First-principles data

Task: estimate the CHGNet 0.3.0 (machine-learned potential) result for tetragonal SnNiCu₂ (P4/mmm) (-4.5% uniaxial strain along [110]).
Answer: strain energy 13.98 meV per atom and uniaxial stress (+ tensile, − compressive) -8.003 GPa

Q: What does r2SCAN meta-GGA give for Zr4CrN5 (R-3m) (+2.4% uniaxial strain along [0001])?
A: The mean density of states in a window of roughly ±0.2 eV centred on E_F is 0.280 states/eV per atom, the spin polarization ratio near the Fermi energy is -20.00 % and the largest local spin magnetic moment μ_spin is 2.463 μB.